Within PBEsol ΔSCF on r2SCAN+rVV10 geometries, a surface W atom (bonded to 2 O and 10 W, and to F of the adsorbate; 1.2 Å below the adsorbate-free surface's top heavy atom) beside reacted MoF6 (split into F5Mo (on O and W) and F (on W)) on W(110), with half a layer of O in threefold hollows (2×1) (coverage 0.88 per nm²) (remark: its lab check passed, but had no case like this; other products may be lower) is found to have a core-level W 4f7/2 binding energy (from the Fermi level, calibrated to one measured line) of 31.79 eV and a core-level W 4f7/2 binding-energy shift (relative to the substrate's own line) of 0.40 eV.
An added W atom (bonded to 6 O at 1.78 to 2.28 Å; 6.7 Å into the amorphous InGaZnO4 from the interface) at W on Ga's site with added H (charge +4; 6.7 Å into the amorphous InGaZnO4 from the interface) in a stack of amorphous InGaZnO₄ capped with amorphous Al₂O₃ was studied in r2SCAN ΔSCF on HSE06 geometries (remark: atoms' shifts narrowly missed their lab check; one small model of the interface; includes a wider rearrangement of the stack; a final state kept from drawing electrons into an empty level), where its core-level W 4f7/2 binding energy (from the valence band maximum of amorphous InGaZnO4, calibrated to one measured line) equals 33.83 eV.
Within LAK ΔSCF on r2SCAN geometries, a W atom (bonded to 1 O at 1.95 Å, 1 N at 2.08 Å and 6 W at 2.72 to 3.32 Å; bonded to the added N; in the electrode's outer plane that the polarization points away from) at N on O's site (1.3 Å outside the electrode's outer plane that the polarization points away from) in a stack of o-phase Hf₀.₅Zr₀.₅O₂ with W(001) top and bottom electrodes and 6.0 added O per nm² (remark: atoms' shifts narrowly missed their lab check; one small model of the interface; the stack has a lower, rebuilt form) is found to have a core-level W 4f7/2 binding energy (from the Fermi level, calibrated to one measured line) of 31.42 eV and a core-level W 4f binding-energy shift (relative to the mean line inside the electrode without the defect) of 0.39 eV.